First-principles data

## W(CO)6 adsorbed on Si(100)-(2×1), with one H on each dimer atom, coverage 0.85 per nm², intact
ωB97M-V//r2SCAN+rVV10 results
remark: not checked against measurements
adsorption energy (negative if bound): -0.52 eV

## the gas-phase reaction Ge(OMe)4 + NH3 → Ge(NH2)(OMe)3 + MeOH
PBE0-D3(BJ) results
remark: not checked against measurements; the barrier from the reactants' complex may be much higher
apparent enthalpy barrier of the single step at 298 K, relative to infinitely separated reactants: 58.5 kJ mol⁻¹
entropy of activation at 298 K and 1 bar (elementary step, from separated reactants): -163 J/(mol K)

## aqueous-phase [Al(NCS)(H2O)5]2+, octahedral, singlet, ligand bound by 1 N; ligand, in any protonation state: thiocyanate
ωB97M-V/SMD//B3LYP-D4 with no outer waters results
q_IAO(Al): 1.52 e
IAO fragment charge of the NCS ligand: -0.65 e
⟨q_IAO⟩ of the H₂O ligands: 0.23 e
highest IAO charge on any H atom: 0.459 e

## amorphous oxide of In and Zn in the atomic ratio 5:1, O atom (bonded to 2 In and 1 Zn at 1.93 to 2.09 Å), defect-free, melt-quenched sample 2
r2SCAN with semicore states results
remark: such values missed their lab check; a learned potential made the glass
¹⁷O quadrupole coupling constant (C_Q): 4.75 MHz

## solid form of Ga(C7H13N)(N3)H2 containing the C7H13N moiety (SMILES C1CN2CCC1CC2), ordered representation of a disordered molecular crystal, in space group P21/c, primitive cell containing 8 formula units
r2SCAN+rVV10//rev-vdW-DF2 results
remark: the same calculation in rev-vdW-DF2 missed its lab check on differences between like compounds
static sublimation energy without vibrational contributions: 116.1 kJ mol⁻¹
enthalpy of sublimation at 298 K, estimated as the static sublimation energy minus 2RT: 111.1 kJ mol⁻¹

## Mo(110) with a terrace I density of 0.9 per nm², etch step *MoI2 + *I → MoI3(g) (the Mo is an adatom, and takes I from the terrace), A = 1.12 nm² per surface cell
transition-state theory on rev-vdW-DF2//r2SCAN+rVV10 results
remark: not checked against measurements; the products lie above the transition state
log10 of the rate constant for crossing the barrier (in s⁻¹) at 25 °C: 6.9
log10 of the rate constant for crossing the barrier (in s⁻¹) at 250 °C: 9.3
log10 of the rate constant for crossing the barrier (in s⁻¹) at 600 °C: 10.5

## HfTe3 in P2_1/m, r²SCAN geometry, b < a < c setting
r2SCAN + Boltzmann transport with a constant mean free path results
remark: not checked against measurements; without dispersion, so weakly bound layers or chains may lie too far apart
Δρ_⊥/ρ_0 (orbital, averaged over three axes, Bλ = 100 T·nm): 1.7 %
Δρ_⊥/ρ_0 (orbital, averaged over three axes, Bλ = 1000 T·nm): 42 %
longitudinal orbital magnetoresistance Δρ/ρ at Bℓ = 100 T nm, averaged over three axes: 0.87 %
longitudinal orbital magnetoresistance Δρ/ρ at Bℓ = 1000 T nm, averaged over three axes: 14 %

## amorphous InGaZnO4 of low density (4.75 g/cm³), O atom (neighbours Zn at 1.99 Å (which has 3 O), Zn at 2.05 Å (3 O), In at 2.16 Å (5 O), In at 2.17 Å (5 O); 2.8 Å from the defect) at an O vacancy (charge 0; the missing O was bonded to 1 In and 3 Zn; nearest metals Zn at 1.6 Å, In at 1.6 Å, Zn at 2.3 Å, Zn at 3.0 Å and Zn at 3.1 Å)
r2SCAN meta-GGA results
remark: such values missed their lab check; a learned potential made the glass; includes a lasting rearrangement of the glass
¹⁷O quadrupole coupling constant (C_Q): -2.97 MHz
η (EFG): 0.81

## the gas-phase dissociation ReO3Br → ReO2Br + O
CCSD(T)//ωB97X-D3(BJ) results
remark: not checked against measurements; some of this molecule's thresholds have a large triples correction
bond strength (BDE, 0 K): 5.92 eV

## LiAl3 in Pm-3m, Al interstitial (Al_i)
r2SCAN meta-GGA results
remark: not checked against measurements; its lowest form is Al on Li's site plus Li interstitial
migration volume: 29.6 Å^3
modulus of the transition state's imaginary vibrational frequency: 0.1 THz

## a-InGaZnO (In:Ga:Zn = 1:1:4), Zn atom (bonded to 4 O; to 5 O without the defect; 2.30 Å from the defect) at interstitial H (charge +1; as a hydroxyl; nearest metals Zn at 2.3 Å, Ga at 2.5 Å, Zn at 2.5 Å, In at 2.6 Å and Zn at 2.9 Å)
LAK on r2SCAN geometries results
remark: such values missed their lab check; a learned potential made the glass; includes a lasting rearrangement of the glass
⁶⁷Zn quadrupole coupling C_Q (eQV_zz/h): 19.6 MHz

## N(CH3)3 adsorbed on Al-terminated Al3Ta(110)
RPBE//rev-vdW-DF2 results
remark: the same calculation in rev-vdW-DF2 missed its lab check
adsorption energy E_ads (negative = bound): -0.29 eV
energy of formation from CH4(g), NH3(g) and H2(g): 2.88 eV

## Ru(CH2CHCHCH2) adsorbed on the Ru(10-11) surface
rev-vdW-DF2 results
net atoms-in-molecules (AIM) charge of the adsorbate: -0.23 e
work function change upon adsorption at one adsorbate per 0.93 nm²: -0.88 eV
upper end of the adsorbate's harmonic vibrational spectrum: 3058 cm-1

## the gas-phase reaction Ge(SiMe3)Cl3 → GeCl3 + SiMe3
a collision-limit estimate on ωB97M(2)//PBE0-D3(BJ) results
remark: not checked against measurements
common logarithm of an upper bound on the high-pressure-limit rate constant in s⁻¹ at 200 °C: -17.7
common logarithm of an upper bound on the high-pressure-limit rate constant in s⁻¹ at 300 °C: -11.2
common logarithm of an upper bound on the high-pressure-limit rate constant in s⁻¹ at 400 °C: -6.6

## gaseous BCl2(OMe), name: dichloro(methoxy)borane
ωB97M-V//ωB97X-D3(BJ) results
remark: the ion is at best metastable
proportion of B 2p character in the extra electron's orbital in the optimised anion structure: 46 %
proportion of Cl 3p character in the extra electron's orbital in the optimised anion structure: 20 %
proportion of B 2s character in the extra electron's orbital in the optimised anion structure: 19 %
share of the attached electron's orbital in the relaxed anion not accounted for by the isolated atoms' occupied shells: 10 %
rms radius of the added electron's orbital at the anion equilibrium geometry: 1.8 angstrom

## amorphous SiO2 with one OH group per six Si atoms (Si36O75H6 model), one Xe atom, static structure, most stable location in one simulation box, center-to-nearest-atom distance in undisturbed glass: 3.24 Å, shortest contact: Xe···O 3.29 Å
r2SCAN+rVV10 results
remark: the glass is a bond-switching model
Bader charge on Xe: 0.04 e
max. atomic displ. (host atoms): 0.07 angstrom
distortion energy of the glass matrix: 0.02 eV